Computed values

## CsHgZnF6 (space group Imma)
r²SCAN results
number of electrons in occupied 5p states per Cs atom: 6.0
occupied Cs 5p band center relative to the Fermi level: -5.62 eV
number of electrons in occupied 5d states per Hg atom: 9.7
occupied Hg 5d band center relative to the Fermi level: -4.67 eV
number of electrons in occupied 3d states per Zn atom: 9.8
occupied Zn 3d band center relative to the Fermi level: -3.81 eV

## YMo2Ge2C (space group P4/mmm)
r²SCAN results
number of electrons in occupied 4d states per Y atom: 2.0
occupied Y 4d band center relative to the Fermi level: -3.16 eV
number of electrons in occupied 4d states per Mo atom: 5.3
occupied Mo 4d band center relative to the Fermi level: -3.04 eV
number of electrons in occupied 4s states per Ge atom: 1.3
occupied Ge 4s band center relative to the Fermi level: -9.70 eV

## Ba2Au3GaSn4 (space group P-4m2)
r²SCAN results
number of electrons in occupied 4p states per Ga atom: 2.2
occupied Ga 4p band center relative to the Fermi level: -3.61 eV
number of electrons in occupied 5s states per Sn atom: 1.6
occupied Sn 5s band center relative to the Fermi level: -7.31 eV
number of electrons in occupied 5p states per Sn atom: 3.1
occupied Sn 5p band center relative to the Fermi level: -2.89 eV

## KEu(SO4)2·H2O (space group P21/c)
r²SCAN results
number of electrons in occupied 1s states per H atom: 0.3
centroid of the occupied H 1s PDOS (E_VBM = 0): -6.85 eV
number of electrons in occupied 3p states per S atom: 1.2
centroid of the occupied S 3p PDOS (E_VBM = 0): -6.06 eV
number of electrons in occupied 2p states per O atom: 4.9
centroid of the occupied O 2p PDOS (E_VBM = 0): -2.89 eV

## La3BiO7 (space group Cmcm)
r²SCAN results
number of electrons in occupied 6p states per Bi atom: 1.1
centroid of the occupied Bi 6p PDOS (E_VBM = 0): -3.90 eV
number of electrons in occupied 2p states per O atom: 4.8
centroid of the occupied O 2p PDOS (E_VBM = 0): -1.65 eV

## Ti5SiSb3 (space group P63/mcm)
r²SCAN results
number of electrons in occupied 3d states per Ti atom: 3.1
occupied Ti 3d band center relative to the Fermi level: -2.00 eV
number of electrons in occupied 3p states per Si atom: 3.0
occupied Si 3p band center relative to the Fermi level: -3.74 eV
number of electrons in occupied 5s states per Sb atom: 1.5
occupied Sb 5s band center relative to the Fermi level: -10.69 eV

## C24H20N2O12 (space group P-1)
r2SCAN+rVV10 results
number of electrons in occupied 2p states per C atom: 2.5
centroid of the occupied C 2p PDOS (E_VBM = 0): -4.68 eV
number of electrons in occupied 1s states per H atom: 0.6
centroid of the occupied H 1s PDOS (E_VBM = 0): -6.25 eV
number of electrons in occupied 2p states per O atom: 4.7
centroid of the occupied O 2p PDOS (E_VBM = 0): -3.40 eV

## La2Mn2O3Se2 (space group I4/mmm)
r²SCAN results
number of electrons in occupied 2p states per O atom: 4.9
centroid of the occupied O 2p PDOS (E_VBM = 0): -3.94 eV
number of electrons in occupied 4p states per Se atom: 4.9
centroid of the occupied Se 4p PDOS (E_VBM = 0): -3.03 eV

## EuIr2Ga8 (space group Pbam)
r²SCAN results
number of electrons in occupied 5d states per Eu atom: 1.9
occupied Eu 5d band center relative to the Fermi level: -3.79 eV
number of electrons in occupied 4f states per Eu atom: 6.9
occupied Eu 4f band center relative to the Fermi level: -0.53 eV
number of electrons in occupied 5d states per Ir atom: 8.0
occupied Ir 5d band center relative to the Fermi level: -3.72 eV

## Mg2CoCr3S8 (space group R-3m)
r²SCAN results
number of electrons in occupied 3d states per Co atom: 7.6
centroid of the occupied Co 3d PDOS (E_VBM = 0): -1.31 eV
number of electrons in occupied 3d states per Cr atom: 4.7
centroid of the occupied Cr 3d PDOS (E_VBM = 0): -1.84 eV
number of electrons in occupied 3p states per S atom: 4.9
centroid of the occupied S 3p PDOS (E_VBM = 0): -2.74 eV

## VRh6Sn (space group P4/mmm)
r²SCAN results
number of electrons in occupied 5p states per Sn atom: 2.5
occupied Sn 5p band center relative to the Fermi level: -4.39 eV

## Ba5SrPt3 (space group P2/m)
r²SCAN results
number of electrons in occupied 5p states per Ba atom: 6.0
occupied Ba 5p band center relative to the Fermi level: -14.08 eV
number of electrons in occupied 5d states per Pt atom: 9.6
occupied Pt 5d band center relative to the Fermi level: -2.83 eV